At the DFT (PBE) level, the (0001) surface of low quartz (SiO2) (7.4 Å thick) shows an E_vac − E_VBM of 8.42 eV. Experiment gives SiO2 (amorphous) an ionisation energy of 9.4 eV.
At the HSEsol level, HgCd2SeTe2 (100) [I-4m2] (9.2 Å thick) shows a computed minimum direct band gap of 1.527 eV.
According to DFT (PBE), β-Ge3N4 (0001) [P63/m] (4.7 Å thick) has a surface formation energy of 2.00 J/m².
At the DFT (PBEsol) level, RuCoSi2 (001) [P21] (13.7 Å thick) shows a net spin moment of 0.06 μB per atom.
According to r2SCAN meta-GGA, the (110) surface of In2BrI [Amm2] (9.8 Å film) has an electron affinity (EA) of 3.34 eV.
At the DFT-LDA level, the point defect Sb_Cd (site 4 of 5) in Cd5ZnTe6 [P3m1] (20% Sb-doped) shows a computed energy gap between occupied and unoccupied states of 0.000 eV.
At the DFT (PBEsol) level, hcp Pb (0001) [P63/mmc] (14.6 Å thick) (remark: doubtful: it includes the strain energy of another functional's geometry) shows a surface formation energy of 0.42 J/m². In experiments on Pb (fcc, Fm-3m), the mean surface energy is 0.61 J/m² (value for 0 K).
According to DFT (PBEsol), Mg8TeS3Se4 [R-3m] has a formation energy of -1.25 eV atom⁻¹.
According to DFT (PBEsol), RuTeSe [Pmn21] has a lattice parameter a of 3.892 angstrom, a b lattice parameter of 6.163 angstrom and a lattice constant c of 5.058 angstrom.
According to HSEsol, the neutral point defect Fe_Bi in R-phase BiFeO3 (calculated in a cell of 30 atoms) has a computed widest band gap in the vicinity of the Fermi level of 2.484 eV, a computed energy gap between occupied and unoccupied states of 2.484 eV, a total spin moment m_s of the cell of 5 μ_B and a maximum local spin moment of 4.194 μ_B.
According to DFT-LDA, a neutral O vacancy in TiSiO4 [F-43m] (24-atom cell) has a computed widest band gap in the vicinity of the Fermi level of 2.425 eV and a computed energy gap between occupied and unoccupied states of 2.425 eV.
At the HSE06@PBE level, monoclinic ZrO2 (001) [P21/c] (5.2 Å thick) shows an E_vac − E_VBM of 8.32 eV.
At the DFT (PBE) level, a neutral C vacancy in Ge3C [P-6m2] (32-atom cell, Ge-rich) (remark: doubtful: it includes the strain energy of another functional's geometry) shows an energy of formation of 2.40 eV.
According to r2SCAN+rVV10, the neutral point defect V_Ti (site 1 of 3) in Ti8Si7Ge [C2/m] (32 atoms per supercell, pure elements as reference) (remark: doubtful: it includes the strain energy of another functional's geometry) has an energy of formation of 1.53 eV.
According to PET-OMat-S (machine-learned potential), the neutral point defect Rh_i in α-Rh2As (supercell size: 24 atoms, chemical potential limit: As-rich) has an energy of formation of 2.96 eV.
At the r2SCAN+SOC level, SrPtZnGa (11-20) [R3m] (8.7 Å thick) shows a work function of 3.56 eV.
According to DFT (PBE), the (110) surface of YScN2 [P4/mmm] (7.0 Å film) (remark: doubtful: the gap is so narrow that the bands may be crossed or inverted) has a computed minimum direct band gap of 0.112 eV.
According to optB88-vdW, Ca3BN3 (110) [P4/mmm] (5.1 Å thick) has an E_vac − E_VBM of 2.76 eV.
According to PET-OMat-S (machine-learned potential), Sn2S3Te [Pm] (remark: doubtful: it includes the strain energy of another functional's geometry) has a formation energy of -0.25 eV atom⁻¹.
At the DFT (PBE) level, InGa5P6 [P3m1] shows a bulk modulus B of 72 GPa.
At the DFT (PBE) level, the point defect Cu_Pb (site 2 of 2) in Pb2SnS3 [P21/m] (site fraction 1/8) shows a lattice parameter a of 7.299 angstrom, a b lattice parameter of 4.137 angstrom, a lattice constant c of 10.28 angstrom, a mean distance between the dopant and its 6 nearest neighbours of 2.791 angstrom and a relative change in mean atomic volume of -2.157 %.
At the PBE+rVV10L level, the point defect In_Ge (site 2 of 2) in Ge2Si3C3Sn2 [R3m] (25% In-doped) shows a mean density of states in a window of roughly ±0.4 eV centred on E_F of 0.132 states/eV per atom.
At the DFT (PBE) level, a neutral Ru vacancy in hcp Ru [P63/mmc] (36-atom cell) shows a mean density of states in a window of roughly ±0.4 eV centred on E_F of 0.888 states/eV per atom.
According to DFT (PBEsol), a (10-10) film of PdCrSb2 (about 7 Å thick, with Si for the outermost Sb) has a net spin moment of 0.79 μB per atom.